Calculated properties

Formula; Symmetry; System; Theory; Result
V2W5C2N5; P3m1; point defect Mo(W) (site 4 of 5), doped with 20% molybdenum; optB86b-vdW; near-Fermi-level density of states (DOS, window half-width ≈ 0.4 eV) 0.343 states/eV per atom
Sr2Mg5In3; P-4m2; neutral point defect In(Mg) (site 1 of 4), supercell of 30 atoms; r²SCAN; near-Fermi-level density of states (DOS, window half-width ≈ 0.4 eV) 0.454 states/eV per atom
delta-Pd2Al3; P-3m1; Ge substituting for Pd, 3.57% Ge; GGA-PBEsol; near-Fermi-level density of states (DOS, window half-width ≈ 0.4 eV) 0.221 states/eV per atom
La5Co2Ge; Fmmm; neutral point defect V(La) (14-fold site), supercell of 32 atoms; GGA-PBEsol; near-Fermi-level density of states (DOS, window half-width ≈ 0.4 eV) 0.969 states/eV per atom
FeCo7Ni4; Cm; -; GGA-PBEsol; "near-Fermi-level density of states (DOS, window half-width ≈ 0.4 eV) 1.107 states/eV per atom; degree of spin polarisation around EF -57.69 %; largest local magnetic moment (spin contribution) 2.517 μ_B"
VNiGa; P63/mmc; -; HISS; near-Fermi-level density of states (DOS, window half-width ≈ 0.4 eV) 0.487 states/eV per atom
Mg6ZnIn2; P-62m; -; rev-vdW-DF2; near-Fermi-level density of states (DOS, window half-width ≈ 0.4 eV) 0.377 states/eV per atom
Zr3Pd5; P4/mmm; point defect Cd(Pd) (site 2 of 3), site fraction 1/20; vdW-DF2; near-Fermi-level density of states (DOS, window half-width ≈ 0.4 eV) 0.667 states/eV per atom